DFT results

With DFT (PBEsol), we obtain for ordered Ge0.25Sn0.75O2 (space group #115) a formation energy of -1.63 eV atom⁻¹.

With PET-MAD-S 1.6 (machine-learned potential), we obtain for Ti4W3IrSi8 (space group #6) (remark: doubtful: it relaxed to a cell whose proportions differ from the given one's by over 8%) a formation energy of -0.41 eV atom⁻¹.

With DFT (PBE), we obtain for SrFe9Si5 (space group #194) a formation energy of -0.29 eV atom⁻¹.

With r2SCAN+rVV10, we obtain for Zr6TiGeO16 (space group #5) (remark: doubtful: it includes the strain energy of another functional's geometry) a formation energy of -3.56 eV atom⁻¹.